First-principles data

ωB97M(2)//PBE0-D3(BJ) run on gas-phase reaction MoF4Cl → MoF3Cl + F finished: BDE at 298 K = 382.7 kJ mol⁻¹
r2SCAN-D4//PBE0-D3(BJ) run on the gas-phase reaction SiH2Me2 → SiHMe2 + H finished: BDE at 298 K = 372.7 kJ mol⁻¹
CCSD(T)//PBE0-D3(BJ) run on gas-phase reaction AlH2(NH2) → AlH2 + NH2 (remark: not checked against measurements) finished: BDE at 298 K = 456.7 kJ mol⁻¹
ωB97M(2)//PBE0-D3(BJ) run on gas-phase reaction ZnMeEt → ZnEt + Me (remark: the same calculation in ωB97M-V missed its lab check) finished: BDE at 298 K = 310.3 kJ mol⁻¹
ωB97M(2)//PBE0-D3(BJ) run on gas-phase reaction SiMe3(hmds) → SiMe3 + hmds, hmds: bis(trimethylsilyl)amido (remark: not checked against measurements) finished: BDE at 298 K = 462.8 kJ mol⁻¹
r2SCAN-D4//PBE0-D3(BJ) run on gas-phase reaction SbMe2(OSiMe3) → SbMe2 + OSiMe3 (remark: not checked against measurements) finished: BDE at 298 K = 343.7 kJ mol⁻¹
PBE0-D3(BJ) run on gas-phase reaction Zr(CH2SiMe3)(NMe2)3 → Zr(NMe2)3 + CH2SiMe3 (remark: not checked against measurements) finished: BDE at 298 K = 311.9 kJ mol⁻¹, ΔS of reaction at T = 298 K and p = 1 bar = 204 J/(mol K)
r2SCAN-D4//PBE0-D3(BJ) run on the gas-phase reaction ZnMeBr → ZnBr + Me (remark: the same calculation in ωB97M-V missed its lab check) finished: BDE at 298 K = 289.7 kJ mol⁻¹
PBE0-D3(BJ) run on the gas-phase reaction Sr(allyl)2 → Sr(allyl) + allyl (remark: not checked against measurements) finished: BDE at 298 K = 226.1 kJ mol⁻¹, ΔS of reaction at T = 298 K and p = 1 bar = 169 J/(mol K)
ωB97M(2)//PBE0-D3(BJ) run on the gas-phase reaction CrO → Cr + O (remark: not checked against measurements) finished: BDE at 298 K = 467.9 kJ mol⁻¹
ωB97M(2)//PBE0-D3(BJ) run on gas-phase reaction PCl2(OSiMe3) → PCl2 + OSiMe3 (remark: not checked against measurements) finished: BDE at 298 K = 435.1 kJ mol⁻¹
ωB97M(2)//PBE0-D3(BJ) run on gas-phase reaction AlMe2 → AlMe + Me (remark: not checked against measurements) finished: BDE at 298 K = 181.9 kJ mol⁻¹
ωB97M(2)//PBE0-D3(BJ) run on the gas-phase reaction SiMe3(OEt) → SiMe2(OEt) + Me finished: BDE at 298 K = 396.3 kJ mol⁻¹
PBE0-D3(BJ) run on gas-phase reaction W(CO)5(thf) → W(CO)4(thf) + CO, thf: tetrahydrofuran (remark: this method missed its lab check) finished: BDE at 298 K = 169.6 kJ mol⁻¹, ΔS of reaction at T = 298 K and p = 1 bar = 148 J/(mol K)
ωB97M-V//PBE0-D3(BJ) in PySCF run on the gas-phase reaction GeCl2(OiPr)2 → GeCl(OiPr)2 + Cl finished: BDE at 298 K = 402.1 kJ mol⁻¹
ωB97M-V//PBE0-D3(BJ) run on the gas-phase reaction Ag(acnac) → Ag + acnac, acnac: 4-methylamino-3-penten-2-onato (remark: not checked against measurements) finished: BDE at 298 K = 226.6 kJ mol⁻¹, reaction Gibbs energy, ΔrG, at T = 298 K and p = 1 bar = 184 kJ mol⁻¹, reaction Gibbs energy, ΔrG, at T = 500 K and p = 1 bar = 155 kJ mol⁻¹, reaction Gibbs energy, ΔrG, at T = 700 K and p = 1 bar = 127 kJ mol⁻¹
CCSD(T)//PBE0-D3(BJ) run on gas-phase reaction Mo(CO)5(CNMe) → Mo(CO)5 + CNMe, CNMe: methyl isocyanide finished: BDE at 298 K = 180.9 kJ mol⁻¹
r2SCAN-D4//PBE0-D3(BJ) run on gas-phase reaction WOF4(NMe3) → WOF4 + NMe3 (remark: this method missed its lab check) finished: BDE at 298 K = 105.6 kJ mol⁻¹
CCSD(T)//PBE0-D3(BJ) run on gas-phase reaction AlMe2(NSi2H6) → AlMe2 + NSi2H6, NSi2H6: disilylamido (remark: not checked against measurements) finished: BDE at 298 K = 490.6 kJ mol⁻¹
ωB97M-V//PBE0-D3(BJ) run on gas-phase reaction Sn(NHtBu)4 → Sn(NHtBu)3 + NHtBu (remark: not checked against measurements) finished: BDE at 298 K = 278.9 kJ mol⁻¹, reaction Gibbs energy, ΔrG, at T = 298 K and p = 1 bar = 216 kJ mol⁻¹, reaction Gibbs energy, ΔrG, at T = 500 K and p = 1 bar = 172 kJ mol⁻¹, reaction Gibbs energy, ΔrG, at T = 700 K and p = 1 bar = 127 kJ mol⁻¹
ωB97M(2)//PBE0-D3(BJ) run on gas-phase reaction BMe2(SiH3) → BMe2 + SiH3 (remark: not checked against measurements) finished: BDE at 298 K = 353.6 kJ mol⁻¹
PBE0-D3(BJ) run on gas-phase reaction PHMe2 → PMe2 + H finished: BDE at 298 K = 320.0 kJ mol⁻¹, ΔS of reaction at T = 298 K and p = 1 bar = 115 J/(mol K)
PBE0-D3(BJ) run on the gas-phase reaction Zr(OiPr)4 → Zr(OiPr)3 + OiPr (remark: not checked against measurements) finished: BDE at 298 K = 462.1 kJ mol⁻¹, ΔS of reaction at T = 298 K and p = 1 bar = 197 J/(mol K)
ωB97M(2)//PBE0-D3(BJ) run on gas-phase reaction IrCl(cod) → IrCl + cod, cod: 1,5-cyclooctadiene (remark: not checked against measurements; spin-orbit coupling is treated only roughly) finished: BDE at 298 K = 464.6 kJ mol⁻¹
PBE0-D3(BJ) run on gas-phase reaction InMe2(CF3) → InMe2 + CF3 (remark: not checked against measurements) finished: BDE at 298 K = 255.2 kJ mol⁻¹, ΔS of reaction at T = 298 K and p = 1 bar = 153 J/(mol K)
ωB97M(2)//PBE0-D3(BJ) run on gas-phase reaction AsBr2 → AsBr + Br finished: BDE at 298 K = 250.7 kJ mol⁻¹
r2SCAN-D4//PBE0-D3(BJ) run on gas-phase reaction SbH2Et → SbH2 + Et finished: BDE at 298 K = 201.9 kJ mol⁻¹
r2SCAN-D4//PBE0-D3(BJ) run on gas-phase reaction GaEt3(PH3) → GaEt3 + PH3 (remark: this method missed its lab check) finished: BDE at 298 K = 36.5 kJ mol⁻¹
ωB97M-V//PBE0-D3(BJ) run on gas-phase reaction NbCl5(NH2Me) → NbCl5 + MeNH2 (remark: not checked against measurements) finished: BDE at 298 K = 120.9 kJ mol⁻¹, reaction Gibbs energy, ΔrG, at T = 298 K and p = 1 bar = 74 kJ mol⁻¹, reaction Gibbs energy, ΔrG, at T = 500 K and p = 1 bar = 42 kJ mol⁻¹, reaction Gibbs energy, ΔrG, at T = 700 K and p = 1 bar = 10 kJ mol⁻¹
PBE0-D3(BJ) run on gas-phase reaction Si(CH2SiMe3)F3 → SiF3 + CH2SiMe3 finished: BDE at 298 K = 417.3 kJ mol⁻¹, ΔS of reaction at T = 298 K and p = 1 bar = 193 J/(mol K)
r2SCAN-D4//PBE0-D3(BJ) run on gas-phase reaction WOCl4(SMe2) → WOCl4 + Me2S (remark: this method missed its lab check) finished: BDE at 298 K = 65.9 kJ mol⁻¹
PBE0-D3(BJ) run on gas-phase reaction Se(iPr)2 → Se(iPr) + iPr finished: BDE at 298 K = 253.9 kJ mol⁻¹, ΔS of reaction at T = 298 K and p = 1 bar = 204 J/(mol K)